compound; symmetry; system; method; remark; bulk modulus K [GPa]; expt.
Zn6SSe4Te; #156; -; PET-OMat-S (machine-learned potential); -; 54; -
BiGaN2; R-3m; -; PET-MAD-S 1.6 (machine-learned potential); -; 181; -
TiMoCo6; P4/mmm; -; SevenNet-0 (machine-learned potential); -; 193; -
InCu2GaO4; #164; -; PBEsol; -; 146; -
antiperovskite Ca3SnO; Pm-3m; -; PBEsol; -; 60; -
Ir2PtNiGe4; Pm; -; SevenNet-0 (machine-learned potential); -; 136; -
In2Ga3AlSb6; Cm; -; PET-MAD-S 1.6 (machine-learned potential); -; 46; -
HfFe2; #227; -; PET-OMat-S (machine-learned potential); -; 114; -
L12 Pt3Fe; -; -; PBEsol; not the ground state; 256; -
matlockite-type LaOCl; -; -; PBEsol+SOC; -; 80; -
hcp Ag; #194; hcp (A3) input geometry; PET-OMAD-S (machine-learned potential); -; 115; Ag (fcc, Fm-3m): bulk modulus = 103.6 GPa (298 K)
2H-WSe2; -; -; LDA+SOC; -; 54; bulk modulus = 72 GPa